Calculated properties

Q: What does r²SCAN+rVV10 give for C10H18O4Pb (P-1)?
A: The hole mass along the b-axis is 1.1 mₑ and the mh* (∥ a) is 32 mₑ.

Task: estimate the r²SCAN+U+rVV10 result for MnI2·2H2O (C2/m).
Answer: effective mass of holes at 18° to the c-axis 0.59 mₑ and valence-band hole effective mass at an angle of 18° to the reciprocal axis a* 1.5 mₑ

Task: estimate the r²SCAN+rVV10 result for Br3ClI3Nb3Se (P3m1).
Answer: basal-plane hole effective mass 7.6 mₑ and mh* (∥ c) 8.1 mₑ

Task: estimate the r²SCAN+rVV10 result for Br2I2Np (P2/m).
Answer: hole mass along the b-axis 0.68 mₑ, hole effective mass at 14° from [10−1] 3.6 mₑ and hole effective mass at 16° from [101] 20 mₑ

Q: What does r²SCAN give for FrK2O8P2Sc (P-3m1)?
A: The basal-plane hole effective mass is 4.9 mₑ and the mh* (∥ c) is 2.8 mₑ.

Task: estimate the r²SCAN result for Fr2RbHg2F7 (I4/mmm).
Answer: basal-plane hole effective mass 1.2 mₑ

Task: estimate the r²SCAN+rVV10 result for C12H8BrCuN2 (P-1).
Answer: mh* (∥ a) 3.2 mₑ and hole effective mass at 4° from the normal to the ac plane 13 mₑ

Task: estimate the r²SCAN result for B2CsF8K (R-3m).
Answer: basal-plane hole effective mass 48 mₑ and mh* (∥ c) 22 mₑ

Task: estimate the r²SCAN+rVV10 result for C10H12La2O16 (P21/c).
Answer: valence-band hole effective mass at an angle of 5° to the reciprocal axis a* 4.2 mₑ, hole mass along the b-axis 17 mₑ and effective mass of holes at 5° to the c-axis 37 mₑ

Q: What does r²SCAN give for Ag2SeO4 (silver selenate) (Fddd)?
A: The mh* (∥ c) is 3.5 mₑ, the mh* (∥ a) is 3.5 mₑ and the hole mass along the b-axis is 5.6 mₑ.

Q: What does r²SCAN give for O12Sb2Zn7 (C2/c)?
A: The mh at 3° to [100] is 2.4 mₑ and the hole mass along the b-axis is 2.5 mₑ.

Q: What does r²SCAN+rVV10 give for C28H30N4O2S2 (P-1)?
A: The mh at 17° to the (001) plane normal is 1.2 mₑ and the mh at 17° to [100] is 13 mₑ.